Task: estimate the r2SCAN result for the (0001) surface of Au2Ga2Sb in P63/mmc.
Answer: surface energy 0.50 J m-2

Q: What does r2SCAN give for the (211) surface of Co4Ni5 in I4/mmm?
A: The surface energy is 2.54 J m-2.

Q: What does r2SCAN give for the NaGaSiO4 (10-10) surface in P63?
A: The surface energy is 1.17 J m-2.

Q: What does r2SCAN+rVV10 give for the Cd2TeSe (100) surface in P-4m2?
A: The surface energy is 0.41 J m-2.

Task: estimate the r2SCAN result for the Sr2Ta5O9 (201) surface in P4/mmm.
Answer: surface energy 1.52 J m-2

Task: estimate the r2SCAN result for the Y18Cu6TiSi5S42 (01-12) surface in R3 (remark: perhaps lowered by a distortion).
Answer: surface energy 0.72 J m-2

Q: What does r2SCAN+rVV10 give for the SrHgSiSe4 (311) surface in Ama2?
A: The surface energy is 0.52 J m-2.

Q: What does r2SCAN give for the perovskite YGaO3 (001) surface in Pnma?
A: The surface energy is 1.53 J m-2.

Q: What does r2SCAN give for the (001) surface of CaHgCd2 in Cmcm?
A: The surface energy is 0.68 J m-2.

Task: estimate the r2SCAN result for the W7Mo24Ge (110) surface in Fm-3m.
Answer: surface energy 3.04 J m-2

Q: What does r2SCAN give for the Ti4MoIr3 (001) surface in I4/mmm?
A: The surface energy is 2.52 J m-2.

Task: estimate the r2SCAN result for the (10-1) surface of NiGeP in P21/c (no spin).
Answer: surface energy 0.96 J m-2